Calculated properties

Calculations on ordered Sr0.25Ca0.75Pt2 (Cm, monoclinic) with r2SCAN-L yield a DOS near E_F (about ±0.4 eV) of 0.551 states/eV per atom.
Calculations on Y3Cu2 (Cmmm) with r²SCAN yield a mean atomic volume of 24.2 Å³/atom.
Calculations on Al substituting for Ga in In3GaBi4 (P-43m) (1 in 4) with PET-OMat-S (machine-learned potential) yield a substitution energy E_sub of 0.31 eV.
Calculations on the (100) surface of TiSnSb (Fddd) (8.2 Å film) with HSE yield a DOS near E_F (about ±0.2 eV) of 0.502 states/eV per atom.
With r²SCAN, we obtain for a neutral Ta vacancy in TaPd5Al (P4/mmm) (28-atom cell) a DOS near E_F (about ±0.4 eV) of 0.287 states/eV per atom.
With LDA, we obtain for the (100) surface of Cr2As (P4/nmm) (7.0 Å film) a work function Φ of 4.68 eV.
With SOGGA, we obtain for a neutral C interstitial defect in SrRhNiGa2 (I-4m2, tetragonal) (25-atom cell, from the pure elements) (remark: doubtful: it includes the strain energy of another functional's geometry) a formation enthalpy of 1.90 eV.
Calculations on a Ti-for-Mo substitution in A15 Mo3Pt (1 in 24) with r²SCAN yield a DOS near E_F (about ±0.4 eV) of 0.951 states/eV per atom.
With GGA-PBEsol, we obtain for BaPt2Cu2Au (Cccm, orthorhombic) a B_0 of 122 GPa.
Calculations on the (11-20) surface of Fe2CoNi4 (R3m) (3.7 Å film) with PBEsol+DMFT yield a max. long-lived d moment (PM state) of 2.722 μ_B and a highest instantaneous on-site magnetic moment of the d electrons of 2.879 μ_B.
With AM05, we obtain for TaCrAlC(10-10) surface (P63mc, hexagonal) (10.3 Å film) a DOS near E_F (about ±0.2 eV) of 0.773 states/eV per atom, a spin polarisation of the electronic states near the Fermi level of 7.10 % and a maximum local spin moment of 2.950 μ_B.
With LDA, we obtain for the (10-10) surface of Ca2H3Br (P-3m1) (10.0 Å film) an electron affinity (EA) of 1.79 eV.
Calculations on neutral antisite In on the Ba sublattice in BaCu2InS4 (I-42m, tetragonal) (32-atom cell, from the pure elements) with LDA (remark: doubtful: it includes the strain energy of another functional's geometry) yield a formation enthalpy of 4.69 eV.
With r2SCAN+rVV10, we obtain for a Ga-for-Ge substitution in Cs2GeF2Cl4 (I4/mmm, tetragonal) (1 in 4) (remark: doubtful) a total magnetization of the cell of 0.422 μ_B and a maximum local spin moment of 0.044 μ_B.
Calculations on the (11-20) surface of HfTiNbN3 (P3m1) (7.7 Å film) with HSE (remark: doubtful: it includes the strain energy of another functional's geometry) yield a surface energy σ of 2.54 J m-2.
Calculations on CsBr3(001) surface (Pnma, orthorhombic) (14.3 Å film) with HSE yield a VBM depth below vacuum of 7.19 eV.
With r²SCAN, we obtain for the neutral O self-interstitial in MgCd2Zn4O7 (Cm, monoclinic) (42-atom cell, from the pure elements) (remark: doubtful) a formation enthalpy of 1.19 eV.
With r²SCAN, we obtain for CaAl3Ge (P1) an E_f of -0.26 eV per atom.
With GGA-PBEsol, we obtain for a S-for-O substitution (site 1 of 2) in 6H-BaTiO3 (1 in 18) a substitution energy E_sub of 3.46 eV.
Experimentally, undoped TaNO (P21/c) has a band gap of 2.5 eV (approximate value). With GGA-PBEsol, we obtain for a Ge-for-Ta substitution in baddeleyite-type TaNO (1 in 8) a theoretical largest gap near E_F of 1.153 eV and a theoretical energy gap between occupied and unoccupied states of 0.317 eV.
Calculations on a Sb-for-Te substitution in CsAcTe2 (R-3m, rhombohedral) (25% Sb) with MGGAC yield a total magnetization of the cell of 1.005 μ_B and a maximum local spin moment of 0.357 μ_B.
With HSE, we obtain for a Li substitutional in bcc Mo (1 in 32) (remark: doubtful) a DOS near E_F (about ±0.4 eV) of 0.440 states/eV per atom.
With r²SCAN, we obtain for Tc2P3(100) surface (C2/m, monoclinic) (10.2 Å film) a work function Φ of 5.20 eV.
Calculations on MgBe3Ge4P8 (C2, monoclinic) with r²SCAN yield a m_e* of 0.56 m₀.